rock-salt HfC [Fm-3m], (001) surface, 9.2 Å film | GGA-PBE | density of states within about 0.2 eV of the Fermi level 0.154 states/eV per atom
rhombohedral bismuth selenide [R-3m, rhombohedral], isolated sheet, 3 layers | PBEsol+D3(BJ) | cleavage energy 0.76 J/m²
Ag (silver) [R-3m, rhombohedral], (10-11)-oriented surface, 7.4 Å film | LDA | work function 4.90 eV [lab value: Ag (phase not stated): work function 4.26 eV (relatively uncertain, photoemission)]
(110)-oriented zinc blende cadmium oxide surface, 3.6 Å film | PBE+D3 | surface energy 0.94 J/m² [lab value: CdO (Fm-3m): mean surface energy 0.5 J/m² (rough surface enthalpy from heat of dissolution of powder, heat of solution calorimetry)]
filled skutterudite LaOs4As12 | r²SCAN | density of states within about 0.4 eV of the Fermi level 0.294 states/eV per atom
Zn2STe [R3m], (11-20) surface, 8.1 Å film | LDA | ionization potential 5.68 eV
CaSbAsO6 [P312, trigonal] | PBE+D3 | mean electron mass 0.40 electron masses
WC-type VN [P-6m2] | RPBE | mean Fermi velocity 2.420 10⁵ m/s
(100)-oriented cubic palladium diselenide surface, 12.4 Å film | r²SCAN (remark: doubtful: it includes the strain energy of another functional's geometry) | surface energy 0.30 J/m²
(001)-oriented MoCrSi2 surface [P21, monoclinic], 4.7 Å film | r²SCAN | calculated band gap 0.00 eV
InGaSeTe [Cm], sheet, 2 layers | PBE+D3(BJ) | mean distance to the nearest neighbour 2.619 Å | height between the outermost atoms 13.85 Å | mean spacing of the layers 8.367 Å
InGaPSb [P3m1, trigonal], arsenic-on-phosphorus substitution (next to 1 Ga and 3 In), 1 in 8 | r²SCAN (remark: doubtful: it includes the strain energy of another functional's geometry) | substitution energy -0.03 eV
Na2S (sodium sulfide) [Fm-3m, cubic], (110)-oriented surface, 20.3 Å film | HSE06@PBE | ionization potential 5.37 eV
TaNb2CN2 [P3m1], neutral Ta-on-Nb antisite (next to 6 N), 24-atom cell | r²SCAN | mean outward shift of the defect site's first shell of neighbours -0.013 Å | largest shift of a host atom 0.014 Å
SiTe2 (silicon ditelluride), neutral tellurium vacancy defect in a sheet, 36-atom cell | GGA-PBE | work function 4.81 eV
Ca2Pt3O8 [R-3m, rhombohedral], neutral copper interstitial defect, 26-atom cell | GGA-PBE | largest shift of a host atom 0.135 Å
(010)-oriented PtPd2Hg surface [C2/m, monoclinic], 7.3 Å film | vdW-DF-C09 | work function 4.53 eV
ScCu2N2Cl [P-6m2, hexagonal] | r²SCAN | lattice constant a 3.195 Å | lattice constant c 8.728 Å | density 5.068 g/cm³ | mean distance to the nearest neighbour 2.098 Å | shortest distance between two atoms 2.028 Å
Ni3Pt5GeSi3 [Pm, monoclinic] | GGA-PBE | volume 14.3 Å³ per atom
beta-bismuth tetratitanate, phosphorus-on-oxygen substitution (site 2 of 6), 9.09% P | LDA+U (remark: doubtful) | net spin moment of the cell 0.313 μB | largest spin moment on one atom 0.167 μB
Ge3N4 (germanium nitride) [P31c, trigonal] | mBJ | calculated widest gap near the Fermi level 3.724 eV | calculated gap between filled and empty levels 3.724 eV
(100)-oriented TiSiGe surface [Fdd2, orthorhombic], 4.9 Å film | MACE-MPA-0 (machine-learned potential) | surface energy 1.18 J/m²
ScGaAl2O6 [Pm, monoclinic] | vdW-DF-cx (remark: doubtful: it includes the strain energy of another functional's geometry) | energy of formation -2.95 eV per atom
(001)-oriented SnGe2O6 surface [C2/c, monoclinic], 5.3 Å film | LDA | ionization potential 7.38 eV